HfSe2 [R-3m]; r2SCAN+D4; mass density: 7.06 g/cc; decomposition energy (negative if stable): 6 meV per atom [lab value: HfSe2 (P-3m1): density 7.46 g/cm³]
Li₄Ca₃Si₂N₆ [No. 12]; r2SCAN meta-GGA; mass density: 2.87 g/cc; decomposition energy (negative if stable): -28 meV per atom; atomisation energy per atom: 4.53 eV atom⁻¹
BaPdBiSb [No. 63]; DFT (PBEsol); mass density: 8.33 g/cc; electronic density of states at the Fermi level N(E_F): 0.33 per eV per atom
PtZn2 [P4/mmm]; r2SCAN meta-GGA; mass density: 10.43 g/cc; decomposition energy (negative if stable): 16 meV per atom; atomisation energy per atom: 3.37 eV atom⁻¹; electronic density of states at the Fermi level N(E_F): 0.24 per eV per atom